AlNbO4 (space group I4_1md) / DFT (r2SCAN) / compression modulus 229 GPa
BaIrSi (space group Cmce) / DFT (r2SCAN) / compression modulus 78 GPa
Li3FeAl2O6 (space group C2/m) / r2SCAN+U / compression modulus 147 GPa
MgSnO2(OH)2 (space group C2/m) / r2SCAN+rVV10 / compression modulus 101 GPa
KBeN (space group Cmce) / DFT (r2SCAN) / compression modulus 59 GPa
BaHfN2 (space group P4/nmm) / DFT (r2SCAN) / compression modulus 112 GPa
Pt3Te7 (space group P-3) / r2SCAN+rVV10 / compression modulus 61 GPa
CrPt2 (space group I4/mmm) / DFT (r2SCAN) / compression modulus 222 GPa
LiSiB (space group P-6m2) / DFT (r2SCAN) / compression modulus 115 GPa
Ba7Nb6O21 (space group R-3m) / DFT (r2SCAN) / compression modulus 137 GPa
Ag2Nb2MoO8F2 (space group Aem2) / r2SCAN+rVV10 / compression modulus 74 GPa
Pt4AlGe3 (space group Pm) / DFT (r2SCAN) / compression modulus 165 GPa